Simulation summary

interstitial Sr in OSG (SiCOH) (a quarter of bridging linkages CH2), net charge +2, mean of the cells; r2SCAN meta-GGA (remark: not checked against measurements; the glass is a bond-switching model); activation barrier for moving 10 Å from the ground-state site: 1.50 eV
gas-phase reaction [LaI3]2 → 2 LaI3; CCSD(T)//PBE0-D3(BJ) (remark: not checked against measurements); heat of dissociation at 298 K: 209.4 kJ/mol
tantalum(III) nitride (P-6m2), free-standing 0.61 nm diameter [2-1-10] nanowire, 8 atoms per unit cell, composition Ta4N4; PBEsol on rescaled r²SCAN geometries (remark: this method missed its lab check on elements' work functions); work function Φ: 4.32 eV
wurtzite zinc monoxide (P63mc), zinc–oxygen divacancy, charge +2, spin 1, about Cs symmetry, nucleus: O with 3 Zn at 2.00 to 2.01 Å, with the most spin, mean of 2 alike; DD-PBE0 on HSE06 geometries; ¹⁷O A_iso: -25.3 MHz; ¹⁷O anisotropic hfi parameter (A∥ − a)/2: -61.1 MHz; oxygen-17 quadrupole coupling constant (QCC): -12.9 MHz; Voronoi spin population of the atom: 0.833 electrons
Ni_Nb in NbSi2(10-12) (Si-terminated, site depth 0.7 Å); rev-vdW-DF2; height of Ni relative to the top atomic plane of the clean surface: -1.12 Å; Ni displacement from the ideal lattice site: 0.38 Å; distance from the nickel atom to its nearest silicon neighbor: 2.30 Å; Bader effective charge of Ni: -0.33 e; maximal displacement magnitude among host atoms: 0.78 Å
monoclinic gallium sesquioxide, gallium-site zirconium, octahedral Ga position, defect charge +1, N_defect = 1 x 10^20 cm^-3, carrier scattering of phonons omitted; PBEsol (partly with r²SCAN force constants) + T-matrix and Boltzmann transport (remark: the same calculation in r2SCAN missed its lab check on dopants that give free carriers); average inverse relaxation time for phonon-defect scattering at 1.5 THz (mass term only): 0.052 ns⁻¹; average inverse relaxation time for phonon-defect scattering at 2 THz (mass term only): 0.22 ns⁻¹; average inverse relaxation time for phonon-defect scattering at 3 THz (mass term only): 1.6 ns⁻¹; average inverse relaxation time for phonon-defect scattering at 4 THz (mass term only): 6.8 ns⁻¹; average inverse relaxation time for phonon-defect scattering at 6 THz (mass term only): 3.8 ns⁻¹
underdense amorphous InGaZnO4 of density 5.24 g/cm³, O atom (bonded to 2 In and 2 Zn; to 1 In and 2 Zn without the defect; 3.43 Å from the defect) at interstitial H (charge -1; as a hydroxyl; nearest metals Zn at 2.4 Å, Zn at 2.5 Å, Zn at 2.6 Å, In at 3.1 Å and Ga at 3.3 Å); LAK on r²SCAN geometries (remark: such values missed their lab check; a learned potential made the glass; metals trap two of the electrons, and in HSE06 such forms are almost never as stable as charge +1; includes a lasting rearrangement of the glass; the sign means little, as η is near 1); electric quadrupole coupling constant C_Q of the O-17 nucleus: -3.36 MHz
P21/c-phase ZrO2 with 6.25% of the cation sites taken by Y and 3.12% of the anion sites taken by F, zero pressure, one Zr30Y2O62F2 SQS; r2SCAN meta-GGA (remark: not checked against measurements); calculated band gap (counting any defect levels): 4.26 eV